Within DFT-r2SCAN, a N-on-O substitution (N_O) in B-tantalum(V) oxide (8f Wyckoff site, 2 Ta neighbours, mean distance 1.92 Å) (remark: this charge state isn't settled) is found to have a Bader charge of the N atom (defect charge +5) of 0.53 e, a Bader charge of the N atom (defect charge +2) of -0.45 e and a Bader charge of the N atom (defect charge -1) of -1.35 e.